First-principles data

HfZr3Sb2As2 (P3m1) by r2SCAN -> Hf–As nearest-neighbor distance 2.66 angstrom, Zr–As nearest-neighbor distance 2.68 angstrom, Hf–Sb nearest-neighbor distance 2.93 angstrom, Zr–Sb nearest-neighbor distance 2.96 angstrom
Ba$_{2}$CdAsP (No. 36) by r2SCAN+rVV10 -> Cd–P nearest-neighbor distance 2.67 angstrom, Cd–As nearest-neighbor distance 2.87 angstrom, Ba–P nearest-neighbor distance 3.12 angstrom
KDy(SeO$_{4}$)$_{2}$ (No. 147) by r2SCAN -> Se–O nearest-neighbor distance 1.61 angstrom, Dy–O nearest-neighbor distance 2.23 angstrom, K–O nearest-neighbor distance 3.06 angstrom
VMo15 (Cmmm) by r2SCAN -> V–Mo nearest-neighbor distance 2.70 angstrom, minimum Mo–Mo interatomic distance 2.71 angstrom
Ta$_{3}$Nb$_{3}$Sn$_{2}$ (No. 25) by r2SCAN -> minimum Nb–Nb interatomic distance 2.58 angstrom, Ta–Nb nearest-neighbor distance 2.59 angstrom, minimum Ta–Ta interatomic distance 2.65 angstrom, Nb–Sn nearest-neighbor distance 2.94 angstrom, Ta–Sn nearest-neighbor distance 2.95 angstrom
InSbTe$_{2}$ (No. 123) by r2SCAN+rVV10 -> In–Te nearest-neighbor distance 3.11 angstrom, Sb–Te nearest-neighbor distance 3.11 angstrom
PdAgAl$_{2}$ (No. 225) by r2SCAN -> Ag–Al nearest-neighbor distance 2.69 angstrom, Pd–Al nearest-neighbor distance 2.69 angstrom
Li6Pu2O7 (P-1) by r2SCAN+U -> Li–O nearest-neighbor distance 1.88 angstrom, Pu–O nearest-neighbor distance 2.13 angstrom
LaMgAg$_{2}$Al (No. 119) by r2SCAN -> Ag–Al nearest-neighbor distance 2.70 angstrom, Mg–Ag nearest-neighbor distance 2.70 angstrom, La–Ag nearest-neighbor distance 3.38 angstrom
Cu$_{2}$AuSi (No. 47) by r2SCAN -> minimum Cu–Cu interatomic distance 2.42 angstrom, Cu–Si nearest-neighbor distance 2.59 angstrom, Au–Si nearest-neighbor distance 2.63 angstrom
Tl2BaSnSe4 (I-42m) by r2SCAN+rVV10 -> Sn–Se nearest-neighbor distance 2.56 angstrom, Tl–Se nearest-neighbor distance 3.21 angstrom, Ba–Se nearest-neighbor distance 3.23 angstrom
YCo$_{12}$B$_{6}$ (No. 166) by r2SCAN -> Co–B nearest-neighbor distance 2.01 angstrom, Y–B nearest-neighbor distance 3.00 angstrom
Ba$_{2}$AlSi (No. 11) by r2SCAN -> Al–Si nearest-neighbor distance 2.60 angstrom, Ba–Si nearest-neighbor distance 3.46 angstrom
C$_{26}$H$_{18}$N$_{6}$PtS$_{4}$ (No. 2) by r2SCAN+rVV10 -> C–H nearest-neighbor distance 1.08 angstrom, C–N nearest-neighbor distance 1.16 angstrom, minimum C–C interatomic distance 1.37 angstrom, C–S nearest-neighbor distance 1.73 angstrom, Pt–S nearest-neighbor distance 2.28 angstrom
Ti$_{2}$TaMo$_{2}$ (No. 166) by r2SCAN -> minimum Mo–Mo interatomic distance 2.61 angstrom, Ti–Mo nearest-neighbor distance 2.69 angstrom, Ta–Mo nearest-neighbor distance 2.80 angstrom
K$_{2}$InCl$_{4}$F (No. 123) by r2SCAN+rVV10 -> In–F nearest-neighbor distance 2.11 angstrom, In–Cl nearest-neighbor distance 2.49 angstrom, K–Cl nearest-neighbor distance 3.29 angstrom
Tl$_{3}$Ho$_{2}$ScS$_{6}$ (No. 12) by r2SCAN+rVV10 -> Sc–S nearest-neighbor distance 2.61 angstrom, Ho–S nearest-neighbor distance 2.71 angstrom, Tl–S nearest-neighbor distance 3.17 angstrom
Ce$_{2}$I$_{3}$Cl$_{3}$ (No. 174) by r2SCAN+U -> Ce–Cl nearest-neighbor distance 2.94 angstrom, Ce–I nearest-neighbor distance 3.27 angstrom
C20H22CuN4O8 (P-1) by r2SCAN+rVV10 -> H–O nearest-neighbor distance 0.97 angstrom, N–H nearest-neighbor distance 1.02 angstrom, H–C nearest-neighbor distance 1.07 angstrom, C–O nearest-neighbor distance 1.26 angstrom, N–C nearest-neighbor distance 1.32 angstrom, minimum C–C interatomic distance 1.38 angstrom
Ba$_{2}$Mn$_{2}$S$_{5}$ (No. 12) by r2SCAN -> Mn–S nearest-neighbor distance 2.28 angstrom, Ba–S nearest-neighbor distance 3.26 angstrom
Rh$_{8}$In (No. 139) by r2SCAN -> minimum Rh–Rh interatomic distance 2.63 angstrom, Rh–In nearest-neighbor distance 2.77 angstrom
Y3MnO7 (C2221) by r2SCAN+U -> Mn–O nearest-neighbor distance 1.89 angstrom, Y–O nearest-neighbor distance 2.19 angstrom
Ca$_{2}$InGe (No. 11) by r2SCAN -> In–Ge nearest-neighbor distance 2.76 angstrom, Ca–Ge nearest-neighbor distance 3.15 angstrom
Cs4K3NaF8 (R-3m) by r2SCAN -> Na–F nearest-neighbor distance 2.58 angstrom, K–F nearest-neighbor distance 2.67 angstrom, Cs–F nearest-neighbor distance 2.92 angstrom